Calculated properties

clean Co(0001), ordered monolayer of the alcohol C8H18O (R-OH → RO* + ½ H2, R = octyl), grafting density 4.76 molecules/nm², 1 per simulation cell by optB88-vdW on rev-vdW-DF2 geometries (remark: this kind of calculation missed its lab check; such changes were mostly too negative; noisy by about 0.05 eV) → work function shift ΔΦ on coating -2.03 eV
bare anatase TiO2(101), ordered monolayer of the sulfonic acid C4H10O3S (R-SO3H → RSO3* + H*, R = butyl, H* on a surface anion), 5.17 molecules per nm², 2 per cell by rev-vdW-DF2 (remark: this kind of calculation missed its lab check; such changes were mostly too negative) → surface-dipole contribution to the work function change on coating (vacuum-level step, no band bending) -0.91 eV
clean W(110), ordered monolayer of the carboxylic acid C7H6O2 (R-COOH → RCOO* + ½ H2, R = phenyl), grafting density 4.72 molecules/nm², 2 per simulation cell by BEEF-vdW on rev-vdW-DF2 geometries (remark: this kind of calculation missed its lab check; such changes were mostly too negative) → work function shift ΔΦ on coating -1.94 eV
clean alpha-Al₂O₃ (0001), ordered monolayer of the phosphonic acid C11H25O3P (R-PO(OH)2 → RPO3H* + H*, R = undecyl, H* on a surface anion), grafting density 3.41 molecules/nm², 2 per simulation cell by r2SCAN+rVV10 on rev-vdW-DF2 geometries (remark: this kind of calculation missed its lab check; such changes were mostly too negative; protons moved, so the layer isn't quite the equation's product; includes a rearrangement of the surface) → surface-dipole contribution to the work function change on coating (vacuum-level step, no band bending) 0.15 eV
clean Cu(111), ordered monolayer of the sulfonic acid C18H38O3S (R-SO3H → RSO3* + ½ H2, R = octadecyl), grafting density 4.55 molecules/nm², 1 per simulation cell by r2SCAN+rVV10 on rev-vdW-DF2 geometries (remark: this kind of calculation missed its lab check; such changes were mostly too negative) → work function shift ΔΦ on coating -1.51 eV
pristine (-111) facet of monoclinic-phase HfO₂, ordered monolayer of the carboxylic acid C12H24O3 (R-COOH → RCOO* + H*, R = 11-hydroxyundecyl, H* on a surface anion), grafting density 2.29 molecules/nm², 1 per simulation cell by rev-vdW-DF2 (remark: this kind of calculation missed its lab check; such changes were mostly too negative) → surface-dipole contribution to the work function change on coating (vacuum-level step, no band bending) -2.05 eV
clean Mo(110), ordered monolayer of the phosphonic acid C8H19O3P (R-PO(OH)2 → RPO3H* + ½ H2, R = octyl), grafting density 4.77 molecules/nm², 1 per simulation cell by BEEF-vdW on rev-vdW-DF2 geometries (remark: this kind of calculation missed its lab check; such changes were mostly too negative) → work function shift ΔΦ on coating -2.58 eV